{"formula": "ordered Sc0.5Al0.25Ga0.25N", "sg": "Pm", "case": "2 + 2 superlattice", "xc": "r2SCAN", "me* [m₀]": 0.34}
{"formula": "ordered Sc0.5In0.5N", "sg": "P-4m2", "case": "1 + 1 superlattice", "xc": "LDA", "me* [m₀]": 0.28}
{"formula": "ordered Ba0.5Sr0.5TiO3", "sg": "Pmm2", "case": "2 + 2 superlattice", "xc": "PBEsol", "me* [m₀]": 0.62}
{"formula": "Cs2CAs2", "sg": "C2/m", "xc": "r2SCAN", "remark": "doubtful", "me* [m₀]": 1.20}
{"formula": "Pt3Rb2S2Se2", "sg": "Fmm2", "case": "1 + 1 superlattice", "xc": "optB88-vdW", "remark": "doubtful", "me* [m₀]": 0.78}
{"formula": "InS", "sg": "Pnnm", "xc": "vdW-DF3-opt1", "remark": "doubtful: it relaxed to a cell whose proportions differ from the given one's by over 8%", "me* [m₀]": 0.24, "measured": "electron mass 0.4 m_e (orthorhombic)"}
{"formula": "AsSbSiZn", "sg": "C2", "case": "3 + 3 superlattice", "xc": "PBEsol", "me* [m₀]": 0.06}
{"formula": "Ca2GeSiN4", "sg": "I-4", "xc": "PBEsol", "me* [m₀]": 0.35}
{"formula": "BiSbO4", "sg": "I41/a", "xc": "WC", "me* [m₀]": 0.66}
{"formula": "GaLaTe2", "sg": "Pmn2_1", "xc": "PBEsol", "me* [m₀]": 0.49}
{"formula": "BiO3Y", "sg": "P-3m1", "case": "2 + 2 superlattice", "xc": "PBEsol", "me* [m₀]": 0.56}
{"formula": "KNaCu2TeSe", "sg": "P3m1", "case": "1 + 1 superlattice", "xc": "HSE06", "me* [m₀]": 0.16}
{"formula": "VSnO4", "sg": "P-421m", "case": "2 + 2 superlattice", "xc": "LAK", "remark": "doubtful", "me* [m₀]": 5.16}
{"formula": "MgPb2Se4Sn", "sg": "C2/m", "xc": "r2SCAN", "me* [m₀]": 0.23}
{"formula": "LiSbSrTe3", "sg": "P2_1/m", "xc": "PBEsol", "me* [m₀]": 0.18}
{"formula": "BaGaNbO6Sr", "sg": "F-43m", "case": "1 + 1 superlattice", "xc": "r2SCAN+rVV10", "remark": "doubtful", "me* [m₀]": 1.50}
{"formula": "CaP2Pb", "sg": "I-42d", "xc": "rSCAN", "remark": "doubtful", "me* [m₀]": 0.65}
{"formula": "Cd3Zn3SeSTe4", "sg": "P1", "case": "2 + 2 superlattice", "xc": "PBEsol", "remark": "doubtful: the gap is so narrow that the bands may be inverted", "me* [m₀]": 0.06}
{"formula": "Al2AsBiCs2H2", "sg": "P3m1", "case": "1 + 1 superlattice", "xc": "LDA", "remark": "doubtful: the gap is so narrow that the bands may be inverted", "me* [m₀]": 0.16}
{"formula": "ordered Na0.5Li0.5BC", "sg": "P-6m2", "case": "2 + 2 superlattice", "xc": "mBJ", "me* [m₀]": 0.42}
{"formula": "delafossite AgAlO2", "sg": "R-3m", "xc": "r2SCAN", "me* [m₀]": 0.51}
{"formula": "BeCa2H2MgSb2", "sg": "P3m1", "case": "1 + 1 superlattice", "xc": "GLLB-SC", "me* [m₀]": 0.35}
{"formula": "InAl2GaP2Sb2", "sg": "P1", "xc": "r2SCAN", "remark": "doubtful", "me* [m₀]": 0.20}
{"formula": "InK2O4Sc", "sg": "P-6m2", "case": "2 + 2 superlattice", "xc": "r2SCAN", "me* [m₀]": 0.51}